one Li atom on a suspended graphene membrane with two adjacent carbon atoms missing, in its adsorbed configuration / r2SCAN+rVV10 / Bader charge of Li: 0.92 e / Hirshfeld moment of Li: 0.00 μB / net spin moment: 0 μB / shortest Li-C distance: 2.26 Å
isolated Li atom on free-standing monolayer 1H-MoS2 with one ring bounded by three vacant S columns, in its adsorbed configuration / r2SCAN+rVV10 / Bader charge of Li: 0.91 e / Hirshfeld moment of Li: 0.00 μB / net spin moment: 1 μB / shortest Li-S distance: 2.52 Å / shortest Li-Mo distance: 2.90 Å
one Li atom on free-standing monolayer 1H-TaS2 with one S vacancy in the upper face, where it lands from below / rev-vdW-DF2 / Bader charge of Li: 0.90 e / Hirshfeld moment of Li: 0.00 μB / net spin moment: 0 μB / shortest Li-S distance: 2.38 Å / shortest Li-Ta distance: 2.98 Å